Simulation summary

r²SCAN run on CaPd2SiAs (I4mm) finished: elastic constant C11 = 165 GPa, elastic constant C12 = 54.6 GPa, elastic constant C13 = 94.8 GPa, elastic constant C33 = 166 GPa, elastic constant C44 = 46.4 GPa, elastic constant C66 = 19.7 GPa
r²SCAN run on MnFeNi4 (C2/m) finished: elastic constant C46 = -3.2 GPa
r²SCAN+rVV10 run on C8H16FeN4Na2O4S2 (P21/c) finished: elastic constant C46 = -0.9 GPa
r²SCAN run on CaAgAuZn2 (Imm2) finished: elastic constant C44 = 17.8 GPa, elastic constant C55 = 22.3 GPa, elastic constant C66 = 27.1 GPa
r²SCAN+rVV10 run on C16H12CdCl2N4O2 (C2/c) finished: elastic constant C11 = 29.0 GPa, elastic constant C12 = 11.1 GPa, elastic constant C13 = 2.1 GPa, elastic constant C22 = 27.1 GPa, elastic constant C23 = 8.0 GPa, elastic constant C33 = 44.9 GPa
r²SCAN+U+rVV10 run on CaMn2I6 (P-31m) finished: elastic constant C11 = 43.5 GPa, elastic constant C12 = 13.4 GPa, elastic constant C13 = 6.8 GPa, elastic constant C33 = 21.4 GPa, elastic constant C44 = 4.9 GPa, elastic constant C15 = 1.8 GPa
r²SCAN+rVV10 run on C13H9N5O5Zn (C2/c) finished: elastic constant C46 = -8.7 GPa
r²SCAN+U run on GeVO4 (I-4) finished: elastic constant C11 = 39.0 GPa, elastic constant C12 = -5.8 GPa, elastic constant C13 = 16.0 GPa, elastic constant C33 = 58.4 GPa, elastic constant C44 = 9.0 GPa, elastic constant C66 = 10.6 GPa